| Compound | Space group | Case | Theory | Remark | Result |
|---|---|---|---|---|---|
| Mg<sub>2</sub>Cd<sub>3</sub>AgCu<sub>2</sub> | C222, orthorhombic | - | GGA-PBEsol | doubtful: the cell and its end members may not have kept one structure | energy of mixing from MgAg2Cu and MgCd2Cu in the I4/mmm structure -13.63 meV/atom |
| LaAuGa<sub>2</sub> | R-3m, rhombohedral | Si<sub>Ga</sub> defect, site fraction 1/16 | PET-OMAD-S (machine-learned potential) | - | substitution energy -0.1 eV |
| Ti2Ag | I4/mmm | Y substituting for Ti, 1 in 18 | r²SCAN | - | lattice constant a 2.969 Å; lattice constant c 11.96 Å; mean distance from the doped site to its 12 nearest neighbours 2.983 Å; change in volume per atom 2.863 % |
| SrLaGaO<sub>4</sub> (strontium lanthanum gallate) | I4mm, tetragonal | (100) facet, film thickness 9.6 Å | r²SCAN+D3(BJ)-ATM | - | calculated band gap 3.1 eV |